monoclinic ZrO2, Ga_Zr–Cl_O, charge -1, spin 1/2, on the O site with 3 Zr at a mean 2.09 Å, about C1 symmetry, nucleus: Cl with 1 Ga at 2.34 Å and 2 Zr at 2.51 to 2.54 Å, part of the defect, 2.51 Å from the atom with the most spin / r2SCAN on HSE06 geometries (remark: this charge is never the stable one) / ³⁵Cl nuclear quadrupole coupling constant e²qQ/h: -16.5 MHz / Voronoi spin population of the atom: 0.010 electrons